| formula | space group | theory | result |
|---|---|---|---|
| ScGaO3 | C2/c | DFT (r2SCAN) | per-axis rms displacement of Sc atoms from equilibrium at 298 K 0.068 Å; per-axis rms displacement of Ga atoms from equilibrium at 298 K 0.066 Å; per-axis rms displacement of O atoms from equilibrium at 298 K 0.076 Å |
| ErSeI | Pmmn | r2SCAN+rVV10 | per-axis rms displacement of Er atoms from equilibrium at 298 K 0.108 Å; per-axis rms displacement of Se atoms from equilibrium at 298 K 0.108 Å; per-axis rms displacement of I atoms from equilibrium at 298 K 0.148 Å |
| UCo2P2 | P4/nmm | DFT (r2SCAN) | per-axis rms displacement of U atoms from equilibrium at 298 K 0.060 Å; per-axis rms displacement of Co atoms from equilibrium at 298 K 0.064 Å; per-axis rms displacement of P atoms from equilibrium at 298 K 0.066 Å |
| sulvanite Cu3VS4 | - | DFT (r2SCAN) | per-axis rms displacement of Cu atoms from equilibrium at 298 K 0.111 Å; per-axis rms displacement of V atoms from equilibrium at 298 K 0.077 Å; per-axis rms displacement of S atoms from equilibrium at 298 K 0.095 Å |
| ScAlCO | R-3m | DFT (r2SCAN) | per-axis rms displacement of Sc atoms from equilibrium at 298 K 0.076 Å; per-axis rms displacement of Al atoms from equilibrium at 298 K 0.059 Å; per-axis rms displacement of C atoms from equilibrium at 298 K 0.065 Å; per-axis rms displacement of O atoms from equilibrium at 298 K 0.072 Å |
| Ba3AlF9 | Pnma | DFT (r2SCAN) | per-axis rms displacement of Ba atoms from equilibrium at 298 K 0.101 Å; per-axis rms displacement of Al atoms from equilibrium at 298 K 0.092 Å; per-axis rms displacement of F atoms from equilibrium at 298 K 0.137 Å |
| SmEr3S6 | P21/m | DFT (r2SCAN) | per-axis rms displacement of Sm atoms from equilibrium at 298 K 0.081 Å; per-axis rms displacement of Er atoms from equilibrium at 298 K 0.084 Å; per-axis rms displacement of S atoms from equilibrium at 298 K 0.085 Å |
| Heusler Au2ZrIn | Fm-3m | DFT (r2SCAN) | per-axis rms displacement of Au atoms from equilibrium at 298 K 0.119 Å; per-axis rms displacement of Zr atoms from equilibrium at 298 K 0.094 Å; per-axis rms displacement of In atoms from equilibrium at 298 K 0.100 Å |
| CoNb3S6 | P6322 | DFT (r2SCAN) | per-axis rms displacement of Co atoms from equilibrium at 298 K 0.082 Å; per-axis rms displacement of Nb atoms from equilibrium at 298 K 0.063 Å; per-axis rms displacement of S atoms from equilibrium at 298 K 0.071 Å |
| NH4(HF)3F | R3c | r2SCAN+rVV10 | per-axis rms displacement of N atoms from equilibrium at 298 K 0.175 Å; per-axis rms displacement of H atoms from equilibrium at 298 K 0.225 Å; per-axis rms displacement of F atoms from equilibrium at 298 K 0.230 Å |
| HfRhBi | F-43m | DFT (r2SCAN) | per-axis rms displacement of Hf atoms from equilibrium at 298 K 0.067 Å; per-axis rms displacement of Rh atoms from equilibrium at 298 K 0.069 Å; per-axis rms displacement of Bi atoms from equilibrium at 298 K 0.068 Å |
| CuPS3 | P42/mnm | DFT (r2SCAN) | per-axis rms displacement of Cu atoms from equilibrium at 298 K 0.138 Å; per-axis rms displacement of P atoms from equilibrium at 298 K 0.106 Å; per-axis rms displacement of S atoms from equilibrium at 298 K 0.121 Å |
| Pb2Cu(BO3)2 | P21/c | DFT (r2SCAN) | per-axis rms displacement of Pb atoms from equilibrium at 298 K 0.103 Å; per-axis rms displacement of Cu atoms from equilibrium at 298 K 0.089 Å; per-axis rms displacement of B atoms from equilibrium at 298 K 0.091 Å; per-axis rms displacement of O atoms from equilibrium at 298 K 0.108 Å |
| ordered CaTe0.5Se0.25S0.25 | P2/m | r2SCAN+rVV10 | per-axis rms displacement of Ca atoms from equilibrium at 298 K 0.100 Å; per-axis rms displacement of Te atoms from equilibrium at 298 K 0.093 Å; per-axis rms displacement of Se atoms from equilibrium at 298 K 0.092 Å; per-axis rms displacement of S atoms from equilibrium at 298 K 0.096 Å |
| TiGe2O6 | C2/c | DFT (r2SCAN) | per-axis rms displacement of Ti atoms from equilibrium at 298 K 0.072 Å; per-axis rms displacement of Ge atoms from equilibrium at 298 K 0.078 Å; per-axis rms displacement of O atoms from equilibrium at 298 K 0.107 Å |
| SrAs2O6 | P-31m | DFT (r2SCAN) | per-axis rms displacement of Sr atoms from equilibrium at 298 K 0.082 Å; per-axis rms displacement of As atoms from equilibrium at 298 K 0.061 Å; per-axis rms displacement of O atoms from equilibrium at 298 K 0.077 Å |
| Sr6N2Te3 | R-3c | r2SCAN+rVV10 | per-axis rms displacement of Sr atoms from equilibrium at 298 K 0.103 Å; per-axis rms displacement of N atoms from equilibrium at 298 K 0.096 Å; per-axis rms displacement of Te atoms from equilibrium at 298 K 0.101 Å |
| SrTi4(AsO4)6 | R-3 | DFT (r2SCAN) | per-axis rms displacement of Sr atoms from equilibrium at 298 K 0.169 Å; per-axis rms displacement of Ti atoms from equilibrium at 298 K 0.076 Å; per-axis rms displacement of As atoms from equilibrium at 298 K 0.076 Å; per-axis rms displacement of O atoms from equilibrium at 298 K 0.115 Å |
| EuHCl | P4/nmm | DFT (r2SCAN) | per-axis rms displacement of Eu atoms from equilibrium at 298 K 0.094 Å; per-axis rms displacement of H atoms from equilibrium at 298 K 0.153 Å; per-axis rms displacement of Cl atoms from equilibrium at 298 K 0.107 Å |
| TiCl3 | C2/c | r2SCAN+U+rVV10 | per-axis rms displacement of Ti atoms from equilibrium at 298 K 0.122 Å; per-axis rms displacement of Cl atoms from equilibrium at 298 K 0.139 Å |
| Cs6InAs3 | P21/m | r2SCAN+rVV10 | per-axis rms displacement of Cs atoms from equilibrium at 298 K 0.173 Å; per-axis rms displacement of In atoms from equilibrium at 298 K 0.126 Å; per-axis rms displacement of As atoms from equilibrium at 298 K 0.152 Å |
| EuTaO4 | P2/c | DFT (r2SCAN) | per-axis rms displacement of Eu atoms from equilibrium at 298 K 0.063 Å; per-axis rms displacement of Ta atoms from equilibrium at 298 K 0.057 Å; per-axis rms displacement of O atoms from equilibrium at 298 K 0.078 Å |
| BaLa2Sc2O7 | P42/mnm | DFT (r2SCAN) | per-axis rms displacement of Ba atoms from equilibrium at 298 K 0.085 Å; per-axis rms displacement of La atoms from equilibrium at 298 K 0.069 Å; per-axis rms displacement of Sc atoms from equilibrium at 298 K 0.063 Å; per-axis rms displacement of O atoms from equilibrium at 298 K 0.090 Å |
| Fe3O4 | Cmcm | r2SCAN+U | per-axis rms displacement of Fe atoms from equilibrium at 298 K 0.076 Å; per-axis rms displacement of O atoms from equilibrium at 298 K 0.076 Å |